Simulation summary

transition-state theory with Eckart tunneling on PW6B95-D3(BJ)//ωB97X-D3(BJ) run on gas-phase oxidative addition WCp2 + HBr → WHCp2Br (remark: the same calculation in ωB97M-V missed its lab check on rates; needs a change of spin, so may be far slower; may be far slower at low pressure; a path in another spin may be far faster; strong spin-orbit coupling is left out) finished: log10 k_HPL (singlet pathway, T = 100 °C, k in cm³/molecule/s) = -14.9, log10 k_HPL (singlet pathway, T = 200 °C, k in cm³/molecule/s) = -14.6, log10 k_HPL (singlet pathway, T = 300 °C, k in cm³/molecule/s) = -14.4, log10 k_HPL (singlet pathway, T = 400 °C, k in cm³/molecule/s) = -14.2
transition-state theory with Eckart tunneling on PBE0-D3(BJ)//ωB97X-D3(BJ) run on gas-phase protolysis Mo((CH3)3CN)2Cl2 + HI → Mo((CH3)3CN)2ClI + HCl (remark: the same calculation in ωB97M-V missed its lab check on rates) finished: decadic logarithm of the reaction rate constant in cm³ per molecule per second at 100 °C in the high-pressure limit = -16.5, decadic logarithm of the reaction rate constant in cm³ per molecule per second at 200 °C in the high-pressure limit = -15.9, decadic logarithm of the reaction rate constant in cm³ per molecule per second at 300 °C in the high-pressure limit = -15.4, decadic logarithm of the reaction rate constant in cm³ per molecule per second at 400 °C in the high-pressure limit = -15.1
transition-state theory with Eckart tunneling on r²SCAN-D4//ωB97X-D3(BJ) run on bimolecular gas-phase exchange Rh(CH2CHCH2)(CO)2 + SiCl(CH3)3 → RhCl(CO)2 + Si(CH2CHCH2)(CH3)3 (remark: not checked against measurements) finished: decadic logarithm of the reaction rate constant in cm³ per molecule per second at 100 °C in the high-pressure limit = -31.8, decadic logarithm of the reaction rate constant in cm³ per molecule per second at 200 °C in the high-pressure limit = -28.5, decadic logarithm of the reaction rate constant in cm³ per molecule per second at 300 °C in the high-pressure limit = -26.3, decadic logarithm of the reaction rate constant in cm³ per molecule per second at 400 °C in the high-pressure limit = -24.8
transition-state theory with Eckart tunneling on ωB97M-V//ωB97X-D3(BJ) run on the gas-phase abstraction SiF4 + GeH3 → SiF3 + GeH3F finished: decadic logarithm of the reaction rate constant in cm³ per molecule per second at 100 °C in the high-pressure limit = -36.2, decadic logarithm of the reaction rate constant in cm³ per molecule per second at 200 °C in the high-pressure limit = -31.2, decadic logarithm of the reaction rate constant in cm³ per molecule per second at 300 °C in the high-pressure limit = -27.9, decadic logarithm of the reaction rate constant in cm³ per molecule per second at 400 °C in the high-pressure limit = -25.6
transition-state theory with Eckart tunneling on PW6B95-D3(BJ)//ωB97X-D3(BJ) run on gas-phase protolysis MoH2(EtCp)2 + HCOOH → MoH2(EtCp)(HCOO) + EtCpH, EtCpH: 1-ethylcyclopentadiene (remark: the same calculation in ωB97M-V missed its lab check on rates) finished: decadic logarithm of the reaction rate constant in cm³ per molecule per second at 100 °C in the high-pressure limit = -33.6, decadic logarithm of the reaction rate constant in cm³ per molecule per second at 200 °C in the high-pressure limit = -29.7, decadic logarithm of the reaction rate constant in cm³ per molecule per second at 300 °C in the high-pressure limit = -27.2, decadic logarithm of the reaction rate constant in cm³ per molecule per second at 400 °C in the high-pressure limit = -25.4
transition-state theory with Eckart tunneling on PW6B95-D3(BJ)//ωB97X-D3(BJ) run on gas-phase reaction Hf(MeCp)2(CH3)2 + SiH(NH2)3 → HfH(MeCp)2(CH3) + Si(CH3)(NH2)3, second reactant: a molecular model of a hydride on nitride; surface modeled: silicon nitride (remark: not checked against measurements) finished: decadic logarithm of the reaction rate constant in cm³ per molecule per second at 100 °C in the high-pressure limit = -26.1, decadic logarithm of the reaction rate constant in cm³ per molecule per second at 200 °C in the high-pressure limit = -24.4, decadic logarithm of the reaction rate constant in cm³ per molecule per second at 300 °C in the high-pressure limit = -23.2, decadic logarithm of the reaction rate constant in cm³ per molecule per second at 400 °C in the high-pressure limit = -22.4
transition-state theory with Eckart tunneling on r²SCAN-D4//ωB97X-D3(BJ) run on oxidative addition reaction CoH(PF3)3 + Si2H6 → CoH(SiH3)2(PF3)3 in the gas phase (remark: the same calculation in ωB97M-V missed its lab check on rates; overstated, as the saddle lies below the reactants; may be far slower at low pressure) finished: decadic logarithm of the reaction rate constant in cm³ per molecule per second at 100 °C in the high-pressure limit = -11.0, decadic logarithm of the reaction rate constant in cm³ per molecule per second at 200 °C in the high-pressure limit = -11.9, decadic logarithm of the reaction rate constant in cm³ per molecule per second at 300 °C in the high-pressure limit = -12.4, decadic logarithm of the reaction rate constant in cm³ per molecule per second at 400 °C in the high-pressure limit = -12.8
transition-state theory with Eckart tunneling on ωB97M-V//ωB97X-D3(BJ) run on gas-phase oxidative addition Ir(C2H4)Cp + CH4 → IrH(C2H4)(CH3)Cp (remark: this method missed its lab check on rates; overstated, as the saddle lies below the reactants; may be far slower at low pressure) finished: decadic logarithm of the reaction rate constant in cm³ per molecule per second at 100 °C in the high-pressure limit = -9.8, decadic logarithm of the reaction rate constant in cm³ per molecule per second at 200 °C in the high-pressure limit = -10.4, decadic logarithm of the reaction rate constant in cm³ per molecule per second at 300 °C in the high-pressure limit = -10.8, decadic logarithm of the reaction rate constant in cm³ per molecule per second at 400 °C in the high-pressure limit = -11.1
transition-state theory with Eckart tunneling on ωB97M-V//ωB97X-D3(BJ) run on the gas-phase protolysis WOCl4 + CH3C(O)OH → WO(CH3C(O)O)Cl3 + HCl (remark: this method missed its lab check on rates; overstated, as the saddle lies below the reactants) finished: decadic logarithm of the reaction rate constant in cm³ per molecule per second at 100 °C in the high-pressure limit = -12.3, decadic logarithm of the reaction rate constant in cm³ per molecule per second at 200 °C in the high-pressure limit = -12.8, decadic logarithm of the reaction rate constant in cm³ per molecule per second at 300 °C in the high-pressure limit = -13.0, decadic logarithm of the reaction rate constant in cm³ per molecule per second at 400 °C in the high-pressure limit = -13.2
transition-state theory with Eckart tunneling on PBE0-D3(BJ)//ωB97X-D3(BJ) run on the gas-phase ligand exchange ReF6 + AlH3 → ReHF5 + AlH2F (remark: not checked against measurements; overstated, as the saddle lies below the reactants; strong spin-orbit coupling is left out) finished: decadic logarithm of the reaction rate constant in cm³ per molecule per second at 100 °C in the high-pressure limit = -13.1, decadic logarithm of the reaction rate constant in cm³ per molecule per second at 200 °C in the high-pressure limit = -13.1, decadic logarithm of the reaction rate constant in cm³ per molecule per second at 300 °C in the high-pressure limit = -13.1, decadic logarithm of the reaction rate constant in cm³ per molecule per second at 400 °C in the high-pressure limit = -13.1
transition-state theory with Eckart tunneling on PBE0-D3(BJ)//ωB97X-D3(BJ) run on the gas-phase ligand exchange ZrCl4 + BBr3 → ZrBrCl3 + BBr2Cl (remark: not checked against measurements) finished: decadic logarithm of the reaction rate constant in cm³ per molecule per second at 100 °C in the high-pressure limit = -15.7, decadic logarithm of the reaction rate constant in cm³ per molecule per second at 200 °C in the high-pressure limit = -15.5, decadic logarithm of the reaction rate constant in cm³ per molecule per second at 300 °C in the high-pressure limit = -15.4, decadic logarithm of the reaction rate constant in cm³ per molecule per second at 400 °C in the high-pressure limit = -15.2
transition-state theory with Eckart tunneling on ωB97M-V//ωB97X-D3(BJ) run on gas-phase ligand exchange TaH3Cp2 + AlCl3 → TaH3CpCl + AlCpCl2 (remark: not checked against measurements; the pair may be trapped as a complex) finished: decadic logarithm of the reaction rate constant in cm³ per molecule per second at 100 °C in the high-pressure limit = -27.6, decadic logarithm of the reaction rate constant in cm³ per molecule per second at 200 °C in the high-pressure limit = -25.0, decadic logarithm of the reaction rate constant in cm³ per molecule per second at 300 °C in the high-pressure limit = -23.2, decadic logarithm of the reaction rate constant in cm³ per molecule per second at 400 °C in the high-pressure limit = -22.0